{"compound": "Cu", "space_group": "Fm-3m", "method": "revPBE", "density of electronic states g(E) within roughly 0.2 eV on either side of the Fermi level [states/eV per atom]": 0.299, "average electron speed at the Fermi level [10⁵ m/s]": 11.17}
{"compound": "TaSiCSn", "space_group": "Pmm2", "system": "under 10 GPa", "method": "DFT-PBEsol", "density of electronic states g(E) within roughly 0.2 eV on either side of the Fermi level [states/eV per atom]": 0.491, "average electron speed at the Fermi level [10⁵ m/s]": 4.332}
{"compound": "AgGa", "space_group": "Cmmm", "method": "DFT-r2SCAN", "density of electronic states g(E) within roughly 0.2 eV on either side of the Fermi level [states/eV per atom]": 0.241, "average electron speed at the Fermi level [10⁵ m/s]": 12.47}
{"compound": "Re3Co3Pt2", "space_group": "P-6m2", "method": "DFT-PBEsol", "density of electronic states g(E) within roughly 0.2 eV on either side of the Fermi level [states/eV per atom]": 0.971, "spin polarization around the Fermi energy [%]": -22.79, "largest on-site spin moment [Bohr magnetons]": 0.845}
{"compound": "HfNbCr2Mo4", "space_group": "P4/mmm", "system": "uniaxial strain ∥ [001]: +2%, transverse dimensions constant", "method": "DFT-PBEsol", "remark": "doubtful: the average over energy may be far from the value at the Fermi level itself, and can even change the other way", "density of electronic states g(E) within roughly 0.2 eV on either side of the Fermi level [states/eV per atom]": 0.715}
{"compound": "ordered Sn0.5Ge0.4Si0.1", "space_group": "Cm", "system": "ε_[010] = +2%, uniaxial", "method": "DFT (LDA)", "density of electronic states g(E) within roughly 0.2 eV on either side of the Fermi level [states/eV per atom]": 0.081, "E_strained − E_unstrained [meV/atom]": 3.043, "σ_uniaxial (tensile > 0) [GPa]": 1.774}
{"compound": "AuZn2", "space_group": "Fm-3m", "method": "DFT-PBEsol", "density of electronic states g(E) within roughly 0.2 eV on either side of the Fermi level [states/eV per atom]": 0.356, "average electron speed at the Fermi level [10⁵ m/s]": 11.46, "elastic stiffness constant C11 [GPa]": 93.70, "elastic stiffness constant C12 [GPa]": 95.79, "elastic stiffness constant C44 [GPa]": -0.71}
{"compound": "Ni6In2BiSb", "space_group": "Pmm2", "system": "+0.5% isotropic strain within the (100) plane", "method": "DFT-r2SCAN", "density of electronic states g(E) within roughly 0.2 eV on either side of the Fermi level [states/eV per atom]": 0.556, "E_strained − E_unstrained [meV/atom]": 0.473, "average of the two in-plane principal stresses (tension taken as positive) [GPa]": 0.946}
{"compound": "PbNi3SnS2", "space_group": "R-3m", "system": "-1.2% isotropic strain within the (0001) plane", "method": "RPBE", "density of electronic states g(E) within roughly 0.2 eV on either side of the Fermi level [states/eV per atom]": 0.512, "E_strained − E_unstrained [meV/atom]": 1.331, "average of the two in-plane principal stresses (tension taken as positive) [GPa]": -0.983}
{"compound": "gamma′-TiNi3", "method": "DFT-PBE", "remark": "doubtful", "density of electronic states g(E) within roughly 0.2 eV on either side of the Fermi level [states/eV per atom]": 0.228}
{"compound": "Li3WCl6", "space_group": "Fm-3m", "method": "LAK", "density of electronic states g(E) within roughly 0.2 eV on either side of the Fermi level [states/eV per atom]": 0.952}
{"compound": "BaTaO3", "space_group": "Pm-3m", "system": "on the lattice of BaPaO3", "method": "DFT-PBEsol", "density of electronic states g(E) within roughly 0.2 eV on either side of the Fermi level [states/eV per atom]": 0.336}